1. Pd7Cu3 (space group C2/m), neutral Pd vacancy (site 2 of 4), 30-atom cell, Pd-rich: BEEF-vdW (remark: doubtful: it includes the strain energy of another functional's geometry) formation energy E_f 0.89 eV
2. ScZrTiAl (space group P4/nmm), (100) surface, 8.3 Å film: HSE06 work function φ 3.46 eV
3. ordered Sr0.8Ca0.2O (space group I4/m): vdW-DF calculated bandgap 3.53 eV
4. RhIr6V (space group P4/mmm): r2SCAN lattice constant a 3.820 Å, lattice parameter c 7.650 Å
5. Ga4Ag8LaCa11 (space group I4/mmm): r²SCAN+SOC density of electronic states g(E) within roughly 0.4 eV on either side of the Fermi level 0.629 states/eV per atom
6. silver metagermanate(100) surface (space group Cmc2_1), 4.8 Å film: HSE06 calculated bandgap 2.65 eV; vs lab value: bulk Ag2GeO3 (phase not stated): band gap = 1.8 eV
7. In3Sc4N7 (space group Imm2), neutral hydrogen at an interstitial site, 28-atom cell: PBEsol (remark: doubtful) M_tot per cell 0.189 Bohr magnetons, maximum local spin moment 0.019 Bohr magnetons
8. ordered Ta0.25Nb0.75W (space group I4mm): PET-OMat-S (machine-learned potential) formation energy from the elements -0.04 eV per atom